| Compound | System | Theory | Remark | Result |
|---|---|---|---|---|
| α-cristobalite SiO₂(101) at a hydroxyl coverage of 4.9 nm⁻² (one OH per silanol Si) | reaction O-Ga(NMe2)2* + NH3 → O-Ga(NH2)(NMe2)* + HNMe2 (co-reactant's ligand exchange; following O-H* + Ga(NMe2)3 → O-Ga(NMe2)2* + HNMe2; the grafted Ga is bonded to one O and one OH of the surface), 1.63 nm² supercell | HSE06-D3(BJ)//r2SCAN+rVV10 | not checked against measurements; includes a rearrangement of the surface | adsorption energy before reaction (negative if bound) -0.88 eV |
| pristine W(110) surface | reaction Cu(acac)2 → Cu(acac)* + acac* (dissociative adsorption), 1.13 nm² surface cell | r2SCAN+rVV10 | not checked against measurements | adsorption energy before reaction (negative if bound) -6.17 eV; reaction energy (from the separated reactants to the product, at the best site found) -5.70 eV |
| Ge(110) with one H on each top Ge atom | etch step (*Ge)(*GeH)2GeBr + Br2(g) → (*GeH)2GeBr2 + *GeBr (Br2 breaking the Ge-Ge back bond), 1.36 nm² surface cell | rev-vdW-DF2//r2SCAN+rVV10 | not checked against measurements | adsorption energy before reaction (negative if bound) -0.41 eV; reaction energy (from the separated reactants to the product) -1.32 eV |
| H-terminated Si₀.₅Ge₀.₅(100)-(2×1) with one H per dimer atom | reaction Si-H* + Ti(NMe2)4 → Si-Ti(NMe2)3* + HNMe2 (ligand exchange on a hydrogen-ended surface), 1.22 nm² surface cell | rev-vdW-DF2//r2SCAN+rVV10 | not checked against measurements; one random arrangement of the alloy | adsorption energy before reaction (negative if bound) -0.58 eV; reaction energy (from the separated reactants to the separated products) -0.10 eV; reaction energy (from the separated reactants to the adsorbed products, before desorption) -0.18 eV; desorption energy of the gaseous product 0.08 eV |